Computed values

Formula & Case & Theory & Remark & Result \\
\hline
Ge(110) with 1 ML on-top H (one per top Ge) and 8.8 O/nm² adsorbed & 1.36 nm² surface cell & r2SCAN+rVV10 & - & initial mean Bader charge of surface Ge later bonded to 1 added O 0.31 e; mean net atomic charge (Bader) after modification, surface Ge with 1 added O neighbors 0.63 e; initial mean bond distance to back-bonded Ge neighbors, intact bonds, for surface Ge that takes up 1 added O 2.433 Å; final mean length of surviving Ge–Ge back bonds at surface Ge coordinated by 1 added O 2.458 Å \\
GaN(0001), with NH2 on three in four of the top Ga atoms and NH3 on the rest, after adsorbing 1.9 HCl per nm² & 1.05 nm² cell & r2SCAN+rVV10 & a rebuilt layer, which a real surface needn't reach; the polar slab has an unscreened field & initial mean Bader charge of surface N later bonded to 1 added H -1.66 e; mean net atomic charge (Bader) after modification, surface N with 1 added H neighbors -1.49 e; initial mean bond distance to back-bonded Ga neighbours, intact bonds, for surface N that takes up 1 added H 1.949 Å; mean N–Ga back-bond length after modification, intact back bonds of surface N bonded to 1 added H 1.951 Å \\